First-principles data

the reaction HI* → H* + I* on Mo(110) precovered with 1.8 CH2CHCHCH2 per nm², 1.12 nm² cell | rev-vdW-DF2 (remark: this method missed its lab check on clean surfaces' barriers; the layer has a lower arrangement that the search missed; the clean surface was searched harder than the layer; the saddle is mainly another motion than the bond's breaking; the clean surface's value is doubtful) | ΔEa,app (covered − clean), with gas-phase reference states 0.19 eV
α-Al2O3 in R-3c, Ga on Al's site next to La on Al's site, charge -1, spin 1/2, about C1 symmetry, nucleus: O with 2 Al at 1.79 to 1.90 Å, 1 Ga at 2.12 Å and 1 La at 2.13 Å, 2.12 Å from the atom with the most spin | r2SCAN on HSE06 geometries (remark: this charge is never the stable one; in a test radical the isotropic part was over 25% off the all-electron value) | isotropic ¹⁷O hyperfine constant A_iso -40.5 MHz | anisotropic part b of the ¹⁷O hyperfine interaction (A∥ = a_iso + 2b) -6.47 MHz
the gas-phase dissociation Mg(EtCp)F⁻ → MgF⁻ + EtCp | ωB97M-V//ωB97X-D3(BJ) (remark: not checked against measurements) | D(0 K) 2.18 eV
O-adsorbed GaAs(110) (θ = 13.3 O/nm², initially adsorbate-free surface), removal of one surface atom as GaO(g), 1.35 nm² cell | RPBE//r2SCAN+rVV10 (remark: not checked against measurements; a rebuilt layer, which a real surface needn't reach; an upper bound) | minimum removal energy over the sites sampled, any ligands coming from the surface 4.06 eV
a-In-Ga-O (cation ratio In:Ga = 3:1), In atom (bonded to 6 O at 2.11 to 2.29 Å) (the lower in coupling of 2 such), defect-free, quenched sample 5 | r2SCAN with semicore states (remark: such values missed their lab check, which had only other elements; a learned potential made the glass) | ¹¹⁵In NQCC (C_Q) 119 MHz
a-In–Ga–Zn–O with cation ratio In:Ga:Zn = 1:1:2, In atom (bonded to 6 O at 2.07 to 2.52 Å), defect-free, quenched sample 8 | LAK on r2SCAN geometries (remark: such values missed their lab check, which had only other elements; a learned potential made the glass) | ¹¹⁵In NQCC (C_Q) 336 MHz
vapor-phase ligand metathesis of WOF4 with BCl3 giving WOClF3 and BCl2F | ωB97M-V//ωB97X-D3(BJ) | Eckart tunneling correction factor for the highest transition state at 100 °C 1 | Eckart tunneling correction factor for the highest transition state at 200 °C 1 | Eckart tunneling correction factor for the highest transition state at 300 °C 1 | Eckart tunneling correction factor for the highest transition state at 400 °C 1
clean Ge(100)-p(2×2) surface with asymmetric dimers, C atom (bonded to H, N and C; C-N 1.34 Å, C-C 1.41 Å) of intact adsorbed pyrrole, coverage 0.78 per nm² | PBEsol ΔSCF on r2SCAN+rVV10 geometries (remark: not checked against measurements; less sure, as electrons probably drifted into a level that the hole pulls down) | core-level C 1s binding-energy shift (relative to C bonded to H, N and C in gaseous pyrrole) -0.53 eV